With rev-vdW-DF2//r2SCAN+rVV10, we obtain for the reaction Mn* + NbF5(g) → [1 Nb in Mn's place, with 3 F adsorbed]* + MnF2(g) at a top Mn atom (originally bonded to 5 O) on bare (100) facet of MnO (1.35 nm² supercell) (remark: not checked against measurements) a reaction energy of the conversion of -0.41 eV.